Q: What does HISS give for the Va$_{\mathrm{O}}$-Va$_{\mathrm{Zr}}$ complex in ordered Hf$_{0.5}$Zr$_{0.5}$O$_{2}$ (Pc) (on the O sublattice with 2 Hf and 1 Zr neighbours, average bond length 2.11 Å, total magnetization 0 μB for q = +2 and 1 μB for q = +1, in a metastable structure at q = +2) (remark: a lower electronic state was found; one vibration describes it poorly; such values missed their lab check)?
A: The dimensionless Huang–Rhys coupling constant S for the defect relaxing in charge state +2 from its charge +1 geometry is 67, the effective vibrational energy ħΩ of the charge +2 state along the +2/+1 configuration coordinate is 20 meV, the dimensionless Huang–Rhys coupling constant S for the defect relaxing in charge state +1 from its charge +2 geometry is 54, the effective vibrational energy ħΩ of the charge +1 state along the +2/+1 configuration coordinate is 37 meV and the luminescence band width at 0 K for capture of an electron by the defect with charge +2 is 0.40 eV.

Q: What does hybrid DFT (HSE06) give for the N$_{\mathrm{O}}$ defect in bixbyite In$_{2}$O$_{3}$ (spin magnetic moments of 0 and 1 μB in charge states +1 and 0, respectively) (remark: one charge is never the lowest (negative U); a lower electronic state was found; one vibration describes it poorly; such values missed their lab check)?
A: The dimensionless Huang–Rhys coupling constant S for the defect relaxing in charge state +1 from its charge 0 geometry is 32, the effective vibrational energy ħΩ of the charge +1 state along the +1/0 configuration coordinate is 59 meV and the effective vibrational energy ħΩ of the charge 0 state along the +1/0 configuration coordinate is 36 meV.

Q: What does HISS give for the O$_{\mathrm{i}}$ defect in monoclinic ZrO$_{2}$ (P2$_{1}$/c) (spin magnetic moments of 1 and 0 μB in charge states +1 and 0, respectively) (remark: one charge is never the lowest (negative U); one vibration describes it poorly; such values missed their lab check)?
A: The dimensionless Huang–Rhys coupling constant S for the defect relaxing in charge state +1 from its charge 0 geometry is 52, the effective vibrational energy ħΩ of the charge +1 state along the +1/0 configuration coordinate is 27 meV, the dimensionless Huang–Rhys coupling constant S for the defect relaxing in charge state 0 from its charge +1 geometry is 52, the effective vibrational energy ħΩ of the charge 0 state along the +1/0 configuration coordinate is 33 meV and the luminescence band width at 0 K for capture of an electron by the defect with charge +1 is 0.43 eV.

Q: What does hybrid DFT (HSE06) give for the N$_{\mathrm{O}}$ defect in anatase TiO$_{2}$ (spin magnetic moments of 0 and 1 μB in charge states +7 and +6, respectively) (remark: it has rearranged away from the named sites; the same atoms are lower as another defect; one charge is never the lowest (negative U); an unsure charge correction; one vibration describes it poorly; such values missed their lab check)?
A: The dimensionless Huang–Rhys coupling constant S for the defect relaxing in charge state +7 from its charge +6 geometry is 65, the effective vibrational energy ħΩ of the charge +7 state along the +7/+6 configuration coordinate is 27 meV and the effective vibrational energy ħΩ of the charge +6 state along the +7/+6 configuration coordinate is 36 meV.

Q: What does HISS give for S on O's site in rutile SnO2 (P42/mnm) (net spin 0 μB at charge +6 and 1 μB at charge +5, in a metastable form at charge +5) (remark: it has rearranged away from the named sites; one charge is never the lowest (negative U); the same atoms are lower as another defect; an unsure charge correction; one vibration describes it poorly; from an extrapolated curve; such values missed their lab check)?
A: The dimensionless Huang–Rhys coupling constant S for the defect relaxing in charge state +5 from its charge +6 geometry is 110.

Task: estimate the DFT (r2SCAN) result for the S$_{\mathrm{O}}$ defect in beta-Ga$_{2}$O$_{3}$ (O sublattice position coordinated by 3 Ga atoms, mean separation 1.91 Å, total spin magnetization 0 μB (charge state +2), 1 μB (charge state +1)) (remark: one charge is never the lowest (negative U); one vibration describes it poorly; from an extrapolated curve; such values missed their lab check).
Answer: dimensionless Huang–Rhys coupling constant S for the defect relaxing in charge state +2 from its charge +1 geometry 31 and dimensionless Huang–Rhys coupling constant S for the defect relaxing in charge state +1 from its charge +2 geometry 68

Q: What does HISS give for the O$_{\mathrm{i}}$ defect in wurtzite AlN (P6$_{3}$mc) (spin magnetic moments of 0 and 1 μB in charge states 0 and -1, respectively) (remark: one charge is never the lowest (negative U); one vibration describes it poorly; such values missed their lab check)?
A: The dimensionless Huang–Rhys coupling constant S for the defect relaxing in charge state 0 from its charge -1 geometry is 73, the effective vibrational energy ħΩ of the charge 0 state along the 0/-1 configuration coordinate is 42 meV, the effective vibrational energy ħΩ of the charge -1 state along the 0/-1 configuration coordinate is 55 meV and the PL band width W(0 K) for hole capture by the -1 state is 0.60 eV.

Task: estimate the hybrid DFT (HSE06) result for the B$_{\mathrm{N}}$ defect in h-BN (spin magnetic moments of 1 and 0 μB in charge states +1 and 0, respectively) (remark: one vibration describes it poorly; such values missed their lab check).
Answer: dimensionless Huang–Rhys coupling constant S for the defect relaxing in charge state +1 from its charge 0 geometry 22, effective vibrational energy ħΩ of the charge +1 state along the +1/0 configuration coordinate 30 meV, dimensionless Huang–Rhys coupling constant S for the defect relaxing in charge state 0 from its charge +1 geometry 83, effective vibrational energy ħΩ of the charge 0 state along the +1/0 configuration coordinate 15 meV and luminescence band width at 0 K for capture of an electron by the defect with charge +1 0.38 eV